orthorhombic PbTiTeO6 (Pna21, #33), temperature: 300 by r²SCAN → r2SCAN-BTE phonon thermal conductivity at room temperature, maximised over all directions 3.71 W m⁻¹ K⁻¹, isotope-pure κph at room temperature, averaged over directions (BTE, r2SCAN) 2.61 W m⁻¹ K⁻¹, four-phonon scattering rate of heat-carrying phonons normalized to their total rate at room temperature (Boltzmann equation, r2SCAN functional) 6.7 %, mean free path above which phonons carry half of the heat at room temperature (Boltzmann transport, r²SCAN) 8.8 nm, κL along a at room temperature (BTE, r2SCAN) 2.09 W m⁻¹ K⁻¹, κph(300 K) parallel to b from the Peierls–Boltzmann equation at the r²SCAN level 1.97 W m⁻¹ K⁻¹
orthorhombic BeSiN2 (Pmc21, #26) by r2SCAN+rVV10 → modulus of rigidity (G) 190 GPa, Young's modulus of elasticity 452 GPa